PBE predicts that P substituting for C (site 2 of 6) in TiSiC2 [P3m1] (1 in 18) (remark: doubtful) has a total spin moment m_s of the cell of 0.007 μB and a highest spin moment of any atom of 0.001 μB.
PBEsol predicts that an ordered Sn0.25Si0.25Ge0.5(11-20) slab [R3m, no. 160] (H-passivated thin film, t = 4.1 Å) has an EA of 3.1 eV.